First-principles data

At the a collision-limit estimate on r2SCAN-D4//PBE0-D3(BJ) level, the gas-phase reaction [CdF2]2 → 2 CdF2 (remark: not checked against measurements) shows a log10 of an upper bound on the high-pressure rate constant in s⁻¹ (200 °C) of 1.3, a log10 of an upper bound on the high-pressure rate constant in s⁻¹ (300 °C) of 3.9 and a log10 of an upper bound on the high-pressure rate constant in s⁻¹ (400 °C) of 5.8.

According to r2SCAN+rVV10, adsorbed SiH₄ on a hydroxylated α-Al₂O₃(11̄02) slab with 4.1 terminal OH and 4.1 bridging OH per square nanometre (coverage 0.82 × 10¹⁴ cm⁻², molecular state) has a net Bader charge on the adsorbate of 0.00 e and a vacuum level shift on adsorption of -0.15 eV.

At the r2SCAN + harmonic transition-state theory level, near-interface oxygen vacancy in a-HfO₂/a-InGaZn₄O₇ (0.8 Å into the amorphous HfO2 from interface 2, total charge 0, reaction: the O vacancy + H2 → 2 H on its cations) (remark: one path at one site in one model; only H's modes are counted, with one too many at the saddle; no tunnelling; not checked against measurements) shows a kinetic isotope effect on the reverse rate, hydrogen over deuterium (at 125 °C) of 1.5 and a kinetic isotope effect on the reverse rate, hydrogen over deuterium (at 400 °C) of 1.2.

At the LDA on r2SCAN+rVV10 geometries level, a Pca2_1 Hf₀.₅Zr₀.₅O₂ (011) slab in vacuum (8 cation layers) (c-axis polarization, Hf and Zr occupying alternate planes, 1×2 lateral cell, adsorbed F⁻ on the positive face and F on O sites on the negative face, each at a coverage of 3 per 75 Å²) (remark: not checked against measurements; includes the effect of the field from its faces' net charge; rough, as the bare film leaves this phase) shows an energy change from the bare film (per pair of charges put on the faces, taking up HF and giving off H2O, negative if favorable) of -2.197 eV.

At the ωB97M-V//ωB97X-D3(BJ) level, gaseous TiCl2(OH)2 (name: dichlorodihydroxotitanium) shows a Cl 3p share of the orbital emptied by vertical ionization of 93 %, a O 2p share of the orbital emptied by vertical ionization of 6 % and a root-mean-square radius of the orbital emptied by vertical ionization of 2.1 Å.

According to rev-vdW-DF2//r2SCAN+rVV10, the reaction HF(g) → HF(surface, split or whole) on hydroxylated wurtzite ZnO(0001), with 5.6 bridging OH per nm², after adsorbing 7.4 HF per nm² (1.08 nm² cell) (remark: not checked against measurements; a rebuilt layer, which a real surface needn't reach; the polar slab has an unscreened field) has a mean reaction energy (from zero up to this coverage) of -1.27 eV and a mean reaction energy (from 5.6 per nm² up to this coverage) of -0.60 eV.

At the r2SCAN+rVV10 level, single Fe atom on freestanding GaSe monolayer with one Se vacancy in the top Se layer (at the energy maximum along the penetration reaction coordinate) shows a deformation energy of the sheet of 0.87 eV.

At the DD-PBE0 on HSE06 geometries level, interstitial O in beta-Ga2O3 (space group C2/m) (charge -1, spin 1/2, about Ci symmetry, nucleus: Ga with 4 O at 1.81 to 1.86 Å, 6.06 Å from the atom with the most spin, mean of 2 alike) (remark: this charge is never the stable one) shows a quadrupole coupling eQVzz/h of ⁶⁹Ga of 16.6 MHz and a net spin on the atom (in its Voronoi cell) of 0.001 electrons.

According to r2SCAN + SOC, AgO (space group P4₂/mmc) (geometry optimized at the r²SCAN level) has a ballistic conductance per area (across the (001) plane) of 0.507 ×10¹⁵ S/m², a ballistic conductance per area (across the (100) plane) of 0.342 ×10¹⁵ S/m², a ballistic conductance per area (across the (110) plane) of 0.355 ×10¹⁵ S/m², a ballistic conductance per area (across the (101) plane) of 0.420 ×10¹⁵ S/m² and a ballistic conductance per area (across the (111) plane) of 0.401 ×10¹⁵ S/m².

At the harmonic transition-state theory on rev-vdW-DF2 level, the reaction hfac* + H2O* → Hhfac* + OH* on Ir(111) (Hhfac: hexafluoroacetylacetone (enol), hfac: hexafluoroacetylacetonate) (remark: this method missed its lab check on barriers; a lower minimum lies just before the saddle) shows a log10 of the forward rate constant in s⁻¹ (200 °C, per site at unit coverages) of 9.2, a log10 of the forward rate constant in s⁻¹ (300 °C, per site at unit coverages) of 9.6 and a log10 of the forward rate constant in s⁻¹ (400 °C, per site at unit coverages) of 9.9.

At the HSE06 level, Ptᵢ in beta-Si₃N₄ (charge -1, spin 1/2, about C3h symmetry, nucleus: Si with 4 N at 1.72 to 1.74 Å, 3.97 Å from the atom with the most spin, mean of 6 alike) (remark: this charge is never the stable one; the isotropic part lacks core polarization) shows a principal ²⁹Si hyperfine value (smallest in size) of -0.34 MHz, a principal ²⁹Si hyperfine value (middle in size) of 0.47 MHz and a principal ²⁹Si hyperfine value (largest in size) of 0.85 MHz.

According to r2SCAN+rVV10, the reaction [C4H9S]* + TiCl4 → Cl* + [C4H9S]TiCl3 at a full inhibitor layer of butanethiol (bound by BuSH → C4H9S* + ½ H2; 5.7 per nm²) on bare Ru(0001) surface (1.57 nm² surface unit cell) (remark: not checked against measurements; from a constrained structure, not a true saddle; the top may be a constrained point on the way into the layer) has a transition-state energy (relative to the separated reactants) of 1.76 eV.